DFT results

formula	space group	system	theory	remark	surface energy γ [J m-2]	observed
MgSb₂O₆ (magnesium antimonate)	P4₂/mnm, No. 136	(1 0 0) slab, 7.1 Å film	PET-OMat-S+D3(BJ) (machine-learned potential)	-	1.53	-
Ga₂AlP₂As(112̄0) surface	P3m1, No. 156	7.8 Å film	PBE	-	0.71	-
Ti (titanium)	Fm3̄m, No. 225	(0 0 1) slab, 6.1 Å film	spline MEAM (force field)	-	1.52	Ti (P63/mmc): mean surface energy 1.7 J/m²
IrPd	P4/mmm	(110) surface, 9.7 Å film	PBEsol	doubtful: it includes the strain energy of another functional's geometry	2.54	-
CuSn₄(1 1 0) surface	Ccce, No. 68	5.7 Å film	PET-OMat-S (machine-learned potential)	-	0.35	-
Al₄GeO₈(0 0 1) surface	C2/m, No. 12	7.6 Å film	LDA	doubtful: it includes the strain energy of another functional's geometry	1.74	-
GeSiO4	Pmn21	(100) surface, 5.6 Å film	LDA	doubtful: it includes the strain energy of another functional's geometry	1.72	-
beta-silicon nitride(0001) surface	-	4.4 Å film	revPBE+D3	-	3.19	Si3N4 (phase not stated): mean surface energy 1.8 J/m² (clean powder surface)